Computed values

According to HSE06, TaAsO4 in No. 14 has a calculated smallest direct gap of 3.87 eV and a calculated band gap including spin-orbit coupling of 3.86 eV.

At the r2SCAN+rVV10 level, NbOF3 in No. 63 shows a calculated smallest direct gap of 3.05 eV.

According to HSE06, ordered BeSe0.375S0.625 in No. 81 has a calculated smallest direct gap of 3.69 eV, a calculated band gap including spin-orbit coupling of 3.61 eV, a density of 3.19 g/cm3 and a decomposition energy (negative if stable) of 12 meV/atom.

At the HSE06 level, In2Ti4O9 in No. 2 shows a calculated smallest direct gap of 1.93 eV.

At the HSE06 level, Mg2CdTe3 in No. 136 shows a calculated smallest direct gap of 2.79 eV and a calculated band gap including spin-orbit coupling of 2.51 eV.

At the HSE06 level, Ag2CuAsO4 in P1 shows a calculated smallest direct gap of 1.70 eV and a calculated band gap including spin-orbit coupling of 1.07 eV.

At the HSE06 level, Sr9Bi3Ir8O36 in No. 146 shows a calculated smallest direct gap of 0.56 eV.

At the r2SCAN+rVV10 level, MgRu3Os3Al2Si7 in P-1 shows a calculated smallest direct gap of 0.42 eV.

According to HSE06, KLiCuPO4 in No. 1 has a calculated smallest direct gap of 4.18 eV, a density of 3.09 g/cm3 and a decomposition energy (negative if stable) of 68 meV/atom.

At the r²SCAN level, Mg2As2O7 in No. 15 shows a calculated smallest direct gap of 4.30 eV.

At the r2SCAN+rVV10 level, CsNaZnGeP4 in I-4 shows a calculated smallest direct gap of 2.19 eV.

According to HSE06, RbSr3Cu11CoO16 in Cm has a calculated smallest direct gap of 2.46 eV, a density of 4.99 g/cm3 and a decomposition energy (negative if stable) of 19 meV/atom.